First-principles data

La3RuZn2 (P4/mmm), (001) plane strained biaxially by -2.4%, remaining dimensions unchanged; r2SCAN; average nearest-neighbor distance: 3.098 Å; shortest Ru–X distance (X in the first shell): 3.050 Å; maximum first-shell Ru–neighbour separation r_max: 3.050 Å
Pd2InTi (P4/mmm); MACE-MPA-0 (machine-learned potential) (remark: without LO-TO splitting); maximum zone-center phonon frequency (no LO-TO splitting): 191 1/cm
ZnLaCoAl2 (P4/mmm); SevenNet-l3i5 (machine-learned potential); volume: 18.9 Å³/atom
Zn2ScIn3O8 (R-3m); MACE-MPA-0 (machine-learned potential) (remark: without LO-TO splitting); maximum zone-center phonon frequency (no LO-TO splitting): 567 1/cm